Simulation summary

At the r2SCAN level, ordered Sr$_{0.25}$Ca$_{0.75}$S in No. 123 (+0.75% uniaxial strain along [110]) shows a lattice parameter along the a axis of 4.114 angstrom, a length of lattice vector c of 11.55 angstrom, a density of 2.855 g cm⁻³, an average nearest-neighbor distance ⟨d$_{NN}$⟩ of 2.842 angstrom, a minimum first-shell coordination distance d$_{min}$ of Ca of 2.812 angstrom and a distance from calcium to the furthest atom in its first coordination sphere of 2.940 angstrom.

According to r2SCAN, InHg$_2$CuTe$_4$ in No. 8 (+2.4% biaxial strain in the (010) plane) has a lattice parameter along the a axis of 17.21 angstrom, a b of 4.426 angstrom, a length of lattice vector c of 7.999 angstrom, a density of 6.707 g cm⁻³, an average nearest-neighbor distance ⟨d$_{NN}$⟩ of 2.733 angstrom and a minimum first-shell coordination distance d$_{min}$ of Hg of 2.799 angstrom.

According to r2SCAN, ZnCdMgO$_3$ in No. 164 (-2% uniaxial strain along [0001]) has a lattice parameter along the a axis of 3.114 angstrom, a length of lattice vector c of 15.09 angstrom, a density of 6.553 g cm⁻³, an average nearest-neighbor distance ⟨d$_{NN}$⟩ of 2.161 angstrom, a minimum first-shell coordination distance d$_{min}$ of Mg of 2.123 angstrom and a distance from magnesium to the furthest atom in its first coordination sphere of 2.133 angstrom.

At the HSE06+D3 level, H$_2$HgNCl in No. 51 (+1% uniaxial strain along [010]) shows a lattice parameter along the a axis of 6.785 angstrom, a b of 4.429 angstrom, a length of lattice vector c of 5.045 angstrom, a density of 5.522 g cm⁻³, an average nearest-neighbor distance ⟨d$_{NN}$⟩ of 1.489 angstrom and a minimum first-shell coordination distance d$_{min}$ of Hg of 2.085 angstrom. As measured, unstrained H2HgNCl (phase not stated) has a density of 5.7 g/cm³ (293 K).